Computed values

1. AgMgPO4 in I-4: r²SCAN elastic constant C11 103 GPa, elastic constant C12 54.9 GPa, elastic constant C13 66.5 GPa, elastic constant C33 89.6 GPa, elastic constant C44 20.5 GPa, elastic constant C66 20.8 GPa
2. w-BAs, temperature: 600 K: r²SCAN κ_lat (a axis) 360 W/m-K, lattice thermal conductivity κl in the b direction 360 W/m-K, LTC along the c-axis 290 W/m-K
3. Nb2Ir2InSb in I-42d, temperature: 300 K: r²SCAN a-axis lattice thermal conductivity of a single 100 nm grain 8.3 W/m-K, b-axis lattice thermal conductivity of a single 100 nm grain 8.3 W/m-K, κL along c in a single 100 nm grain 7.6 W/m-K
4. stannite Cu2ZnSnS4: r²SCAN mean CLTE (100 K) 4.3 ×10⁻⁶ K⁻¹, mean CLTE (200 K) 8.3 ×10⁻⁶ K⁻¹, mean CLTE (300 K) 9.7 ×10⁻⁶ K⁻¹, mean CLTE (400 K) 10.2 ×10⁻⁶ K⁻¹, mean CLTE (500 K) 10.5 ×10⁻⁶ K⁻¹, mean CLTE (700 K) 10.7 ×10⁻⁶ K⁻¹
5. BaGaGeH in P3m1, CB electrons: r2SCAN + SOC (remark: The undoped crystal's own electrons and holes change the coefficient by 10 μV/K or more up to 10¹⁸ per cm³ at 900 K, and the second set's often at heavier doping and lower temperature too. Those values hang on the gap, and on giving electrons and holes the same relaxation time. r2SCAN usually makes a gap too narrow. HSE06 gives these bands a gap of 0.81 eV) S (900 K, doping 1e+18 cm⁻³) -352 uV/K, S (900 K, doping 1e+19 cm⁻³) -337 uV/K, S (900 K, doping 1e+20 cm⁻³) -209 uV/K
6. Ag5Co2F12 in C2/m: PBEsol+U total (electronic + ionic) dielectric constant 8.0
7. FeAs2O6 in C2/m, at 600 K: r2SCAN+U frequency at 50% cumulative lattice thermal conductivity 105 1/cm, frequency at 90% cumulative lattice thermal conductivity 379 1/cm
8. Mg3Nb2O8 in Cmce, hole-type charge carriers: r2SCAN + SOC (remark: The holes are so heavy that they may hop rather than move in bands, which the calculation assumes) S (600 K, doping 1e+18 cm⁻³) 792 uV/K, S (600 K, doping 1e+19 cm⁻³) 594 uV/K, S (600 K, doping 1e+20 cm⁻³) 395 uV/K, S (600 K, doping 1e+21 cm⁻³) 197 uV/K
9. GaAl3As4 in P-43m: r²SCAN total (electronic + ionic) dielectric constant 11.0
10. K2B2S7 in C2/c, CB electrons: r2SCAN + SOC S (900 K, doping 1e+18 cm⁻³) -737 uV/K, S (900 K, doping 1e+19 cm⁻³) -538 uV/K, S (900 K, doping 1e+20 cm⁻³) -340 uV/K, S (900 K, doping 1e+21 cm⁻³) -144 uV/K
11. sanbornite (BaSi2O5): r²SCAN average Ba vibrational frequency ωav 87 1/cm, average Si vibrational frequency ωav 592 1/cm, average O vibrational frequency ωav 501 1/cm
12. YAsS3 in Ama2: r2SCAN+rVV10 and r2SCAN k²_max (thickness-shear mode) 2.1 %, maximum effective transverse piezoelectric coefficient e31,f 0.35 C/m2, energy-harvesting figure of merit FOM_max 1.6 GPa
13. Zn4(P2S6)3 in C2/m, holes: r2SCAN + SOC S (900 K, doping 1e+18 cm⁻³) 707 uV/K, S (900 K, doping 1e+19 cm⁻³) 508 uV/K, S (900 K, doping 1e+20 cm⁻³) 310 uV/K, S (900 K, doping 1e+21 cm⁻³) 115 uV/K
14. SrY2Se4 in Cmcm, temperature: 600 K: r2SCAN+rVV10 κph 1.1 W/m-K, lattice contribution to thermal conductivity in the isotopically pure limit 1.1 W/m-K, phonon thermal conductivity κph in grains of size 100 nm 0.95 W/m-K, lattice thermal diffusivity αL 0.73 mm²/s, CV 1.48 MJ/(m³ K), anharmonic phonon line width in % of frequency (heat-capacity-weighted average) 5.3
15. Ba3Te2Se in Immm, hole-type charge carriers: r2SCAN + SOC maximum power factor per unit relaxation time (PF/τ) at room temperature 8.2 ×10¹⁰ W/(m K² s), maximum power factor per unit relaxation time (PF/τ) at 600 K 25 ×10¹⁰ W/(m K² s), maximum power factor per unit relaxation time (PF/τ) at 900 K 39 ×10¹⁰ W/(m K² s)
16. LaAsS in Pnma, CB electrons: HSE06 + SOC maximum power factor per unit relaxation time (PF/τ) at room temperature 11 ×10¹⁰ W/(m K² s), maximum power factor per unit relaxation time (PF/τ) at 600 K 21 ×10¹⁰ W/(m K² s), maximum power factor per unit relaxation time (PF/τ) at 900 K 40 ×10¹⁰ W/(m K² s)